Simulation summary

[HSE] Cs2Pb2Si2O7 in P-3m1, trigonal: theoretical VBM–CBM gap = 4.45 eV
[r²SCAN shifted to the HSE06 gap] Rb2PbHgF6 in Fm-3m, cubic: direct-transition absorption onset at α = 10 × 10⁴ cm⁻¹ = 4.17 eV, α_dir(589 nm) = 0.00 per μm, η_max of an ideal 0.5 μm thick solar cell (direct transitions only) = 0.0 %
[r²SCAN+rVV10 shifted to the HSE06 gap] K2ThCl6 in P2_1/c, monoclinic: static refractive index n(0) = 1.65, high-frequency dielectric constant = 2.73, refractive index n (λ = 589 nm) = 1.67, optical birefringence (λ → ∞) = 0.008, birefringence at 589 nm = 0.009, Vd = 45
[r²SCAN with spin–orbit coupling] ordered LaI2.5Cl0.5 in Pm, monoclinic: r²SCAN bandgap including SOC = 2.38 eV
[HSE] Na2OsO5(O2) in P21: theoretical VBM–CBM gap = 2.98 eV
[r²SCAN] La2ZnSn in Fm-3m, cubic: shortest La–Sn bond length = 3.35 Å, shortest La–Zn bond length = 3.35 Å
[r²SCAN] Ni2Cu8Au in C2/m, monoclinic: imaginary part of the interband dielectric function at 0.5 eV = 57, imaginary part of the interband dielectric function at 0.75 eV = 38, imaginary part of the interband dielectric function at 1 eV = 32, imaginary part of the interband dielectric function at 1.25 eV = 26, imaginary part of the interband dielectric function at 1.5 eV = 21, imaginary part of the interband dielectric function at 2 eV = 15
[r²SCAN+rVV10] KPuGe2Br8 in P-1, triclinic: electron effective mass at 3° from the b axis = 12 mₑ, conduction-band effective mass at 2° from the a axis = 26 mₑ